Calculations on Cs₃SrMn₂Br₉ (space group #164) with r2SCAN+U+rVV10 yield an electron eff. mass (ab plane) of 0.45 m0 and an electron effective mass along the c axis of 0.47 m0.

Calculations on Rb₂CoNp₃O₁₂ (space group #166) with r2SCAN shifted to the HSE06 gap yield an ordinary refractive index at 589 nm of 2.21 and a refractive index at 589 nm for light polarized along c of 2.28.

With DFT (r2SCAN), we obtain for Ca₆ZnGa₅ (space group #65) a wavelength of the reflectance dip of 490 nm and a reflectivity at the bottom of the spectral dip of 51 %.

With hybrid DFT (HSE06), we obtain for EuSnSi₃O₉ (space group #188) a calculated bandgap energy of 2.27 eV.

Calculations on Pd₅Ag₂Au₂ (space group #2) with DFT (r2SCAN) yield a bulk modulus K of 157 GPa.

With DFT (r2SCAN), we obtain for La2Pd3Zn4Sn (space group P-4m2) an EFG Vzz (La) of 3.75 ×10²¹ V/m², a La-site field-gradient asymmetry parameter of 0.25, an absolute value of eQV_zz/h at the lanthanum nucleus of 18.7 MHz, a highest pure quadrupole resonance frequency of lanthanum of 3.98 MHz, an EFG Vzz (Sn) of -11.3 ×10²¹ V/m² and a Sn-site field-gradient asymmetry parameter of 0.00.

Calculations on Ca₃Pt₈Ge (space group #160) with DFT (r2SCAN) yield a color coordinate L* of 80, a CIELAB a* of 0.00, a CIELAB yellow-blue coordinate b* of 2 and a metric chroma C*ab of 2.

Calculations on KAcCoO₄ (space group #11) with r2SCAN+U yield a Curie-Weiss temperature θCW of -8.5 K.

With DFT (r2SCAN), we obtain for Mn₃Fe₉Co (space group #1) a formation energy per atom of 0.05 eV/atom.

Calculations on Na₄PaU₃S₈ (space group #166) with DFT (r2SCAN) yield a 3p orbital population per S atom (occupied states) of 4.7 and an occupied S 3p band centre relative to EF of -4.07 eV.

With DFT (r2SCAN), we obtain for Cs4GeO4 (space group P-1) a hole effective mass along a direction 15° from [11−1] of 7.0 m0, an effective hole mass along a direction tilted 17° from the normal to the b–c plane of 8.8 m0 and a hole effective mass along a direction 7° from [011] of 16 m0.

With r2SCAN+rVV10, we obtain for InTi4Te8 (space group R3m) a DOS-weighted average of E − E_VBM over occupied Te 5s states of -11.06 eV, a 5p orbital population per Te atom (occupied states) of 4.4 and a DOS-weighted average of E − E_VBM over occupied Te 5p states of -2.65 eV.

Calculations on RaSrMnWO₆ (space group #216) with r2SCAN+U yield an absolute value of the spin moment μS at the Mn site (SOC included) of 4.23 μ_B.

Calculations on Pb₂Cd₃(SeO₃)₄I₂ (space group #13) with DFT (r2SCAN) yield a band-gap shift per unit pressure of -67.9 meV/GPa, a calculated ∂Eg/∂(ln V) of 1.80 eV and an incompressibility K of 26.6 GPa.

Calculations on ZrMoSb₄ (space group #8) with DFT (r2SCAN) yield a 4d orbital population per Zr atom (occupied states) of 3.2, an occupied Zr 4d band centre relative to EF of -2.16 eV, a 4d orbital population per Mo atom (occupied states) of 5.5, an occupied Mo 4d band centre relative to EF of -2.44 eV, a 5s orbital population per Sb atom (occupied states) of 1.6 and an occupied Sb 5s band centre relative to EF of -9.57 eV.

Calculations on Ga(SeH)Se (space group #33) with DFT (r2SCAN) yield a me* along b of 0.33 m0, an electron effective mass along a of 0.33 m0 and an electron effective mass along the c axis of 0.47 m0.